Ti4RhIr (space group No. 12) by DFT-r2SCAN => ε2^inter(3 eV) 16, ε2^inter(5 eV) 12
Y4GaSnO (space group Cmcm) by DFT-r2SCAN => total spin magnetization with SOC 0.74 μB per formula unit